DFT results

Within PBE0-D3(BJ)/SMD//B3LYP-D4, the aqueous cleavage of the Ge-Ge bond of Ge(OH)2-Ge on an edge of a ten-atom cage cut from germanium and capped with H, as on a (100) face (a cluster model of germanium) by HF2⁻ (3 further explicit waters, etchant at 1 mol/L, an alternative to the lowest path found, direct path with no adduct) (remark: this method missed its lab check; ωB97M-V's barriers for Ge and SiGe are far above those from measured etch rates) is found to have an overall free-energy barrier ΔG‡ (25 °C, largest climb from the reactants or any earlier minimum) of 114.6 kJ/mol.

Within r2SCAN-D4/SMD//B3LYP-D4, the aqueous cleavage of the Ge-Ge bond of GeH(OH)2-GeH3 (a cluster model of germanium) by acid hydrolysis with H3O⁺ (3 further explicit waters, etchant at 1 mol/L, an alternative to the lowest path found, associative path) (remark: this method missed its lab check; probably too high, as the hydronium must stay beside the bond; ωB97M-V's barriers for Ge and SiGe are far above those from measured etch rates) is found to have an overall free-energy barrier ΔG‡ (25 °C, largest climb from the reactants or any earlier minimum) of 181.5 kJ/mol.

Within ωB97M-V/SMD//B3LYP-D4, the aqueous cleavage of the Si-O bond of SiF3-OSi(OH)F2 (a cluster model of SiO2) by water (helped by H3PO4) (3 further explicit waters, etchant at 1 mol/L, a second alternative to the lowest path found, associative path) (remark: this method missed its lab check; rough, as a constrained structure stands in for a saddle) is found to have an overall free-energy barrier ΔG‡ (25 °C, largest climb from the reactants or any earlier minimum) of 51.4 kJ/mol.

the aqueous cleavage of the Si-O bond of Si(OH)2F-OSiH3 (a cluster model of SiO2) by HF (1 further explicit water, etchant at 1 mol/L, associative path) was studied in PBE0-D3(BJ)/SMD//B3LYP-D4 (remark: this method missed its lab check), where its overall free-energy barrier ΔG‡ (25 °C, largest climb from the reactants or any earlier minimum) equals 59.1 kJ/mol and its log₁₀(k_TST/s⁻¹) per bond (25 °C, [etchant] = 1 M) equals 2.4.

the Si-O bond cleavage of cluster Si(CH2CH2CF3)(OH)2-OSiH3 (modelling a low-k film or a silane monolayer) by aqueous HF with H3O⁺ (3 further explicit waters, etchant at 1 mol/L, its parts already together, an alternative to the lowest path found, associative path) was studied in LC-ωPBE-D3(BJ)/SMD//B3LYP-D4 (remark: this method missed its lab check), where its overall free-energy barrier ΔG‡ (25 °C, largest climb from the reactants or any earlier minimum) equals 76.3 kJ/mol.

Within PBE0-D3(BJ)/SMD//B3LYP-D4, the reaction of the NH2O⁻ anion with Si(OSiH3)2(OH)–OSiH3 (model compound for SiO2) that cleaves the Si–O linkage in water (3 further explicit waters, etchant at 1 mol/L, an alternative to the lowest path found, associative path) (remark: this method missed its lab check) is found to have an overall free-energy barrier ΔG‡ (25 °C, largest climb from the reactants or any earlier minimum) of 88.5 kJ/mol.

Within LC-ωPBE-D3(BJ)/SMD//B3LYP-D4, aqueous-phase rupture of the Si–O linkage by H2O in zirconium silicate modeled as the cluster SiF3-OZr(OH)3 (3 further explicit waters, in pure water, associative path) (remark: this method missed its lab check; the metal has fewer neighbors than in many solids, so may react far more easily than its film; the metal may hold too few waters; forms with a further bridge, which can be much lower, were left out) is found to have an overall free-energy barrier ΔG‡ (25 °C, largest climb from the reactants or any earlier minimum) of 46.9 kJ/mol and a log₁₀(k_TST/s⁻¹) per bond (pure H₂O, 25 °C) of 4.6.

Within PBE0-D3(BJ)/SMD//B3LYP-D4, the aqueous cleavage of the Ge-O bond of Ge(GeH3)(OH)2-OGeH3 (a cluster model of germanium's native oxide) by H2O2 (keeping its O-O bond) (3 further explicit waters, etchant at 1 mol/L, an alternative to the lowest path found, associative path) (remark: this method missed its lab check) is found to have an overall free-energy barrier ΔG‡ (25 °C, largest climb from the reactants or any earlier minimum) of 80.8 kJ/mol.

the oxidation by aqueous ClO⁻ of the Si-Si bond at a (100)-like SiHF-Si edge site of the H-terminated Si10 cage model of silicon (3 further explicit waters, etchant at 1 mol/L, an alternative to the lowest path found, one-step oxidation) was studied in LC-ωPBE-D3(BJ)/SMD//B3LYP-D4 (remark: this method missed its lab check; only the oxidant's O transfer was searched, and its Cl transfer may be much faster), where its overall free-energy barrier ΔG‡ (25 °C, largest climb from the reactants or any earlier minimum) equals 46.2 kJ/mol.

the aqueous oxidation of the Ge-Si bond of Ge(OH)2-Si on an edge of a ten-atom cage cut from silicon and capped with H, as on a (100) face, with Si elsewhere (a cluster model of SiGe) by HO2⁻ (3 further explicit waters, etchant at 1 mol/L, multistep oxidation) was studied in ωB97M-V/SMD//B3LYP-D4 (remark: this method missed its lab check; ωB97M-V's barriers for Ge and SiGe are far above those from measured etch rates), where its overall free-energy barrier ΔG‡ (25 °C, largest climb from the reactants or any earlier minimum) equals 32.3 kJ/mol and its log₁₀(k_TST/s⁻¹) per bond (25 °C, [etchant] = 1 M) equals 7.1.

Within r2SCAN-D4/SMD//B3LYP-D4, the aqueous cleavage of the Si-C bond of Si(OH)F2-CH2SiH3 (a cluster model of SiC or SiCO) by water (helped by ethylenediamine) (3 further explicit waters, etchant at 1 mol/L, an alternative to the lowest path found, associative path) (remark: this method missed its lab check) is found to have an overall free-energy barrier ΔG‡ (25 °C, largest climb from the reactants or any earlier minimum) of 121.5 kJ/mol.

Within ωB97M-V/C-PCM//B3LYP-D4, H3O⁺-mediated Si–O bond hydrolysis in Si(OSiH3)F2–OSiH3 (SiO2 cluster model) in aqueous solution (2 further explicit waters, etchant at 1 mol/L, associative path) (remark: this method missed its lab check; a lower path may exist; probably too high, as the hydronium must stay beside the bond) is found to have an overall free-energy barrier ΔG‡ (25 °C, largest climb from the reactants or any earlier minimum) of 90.3 kJ/mol and a log₁₀(k_TST/s⁻¹) per bond (25 °C, [etchant] = 1 M) of -3.0.